Calculated properties

When an O atom (in HO2; bonded to O, and to Hf of the surface) of reacted O3 (split into HO2 (with H from the slab, on Hf) and H2NO (with NH2 from the slab, with no bond to the surface)) on aminated m-HfO2(001) with 3.8 bridging NH2/nm² and 3.8 bridging OH/nm² (surface coverage 0.95 nm⁻²) is calculated with PBEsol ΔSCF on r2SCAN+rVV10 geometries (remark: its lab check passed, but had no case like this; the surface is metastable, as it has a lower form; other products may be lower), the O 1s core ionization energy (relative to the vacuum level of the surface with no adsorbate, calibrated using one experimental peak) is 537.18 eV and the O 1s binding energy shift relative to the substrate peak is 2.37 eV. We ran HSE06 ΔSCF on r2SCAN+rVV10 geometries on an O atom (in GeH3O3; bonded to O and Ge) of the adsorbed product of the step O-GeH3* + O3 → O-GeH2(OOOH)* (earlier: Ge2H6 binds at O-H and loses GeH3 as GeH4; GeH3 = germyl) on (101) surface of α-cristobalite SiO2 with a single-silanol density of 4.9 nm⁻² (surface coverage 0.61 nm⁻²) (remark: its lab check passed, but had no case like this; the product may have lower forms) and found that its O 1s core ionization energy (relative to the vacuum level of the surface with no adsorbate, calibrated using one experimental peak) is 538.76 eV and its O 1s binding energy shift relative to the substrate peak is 0.81 eV.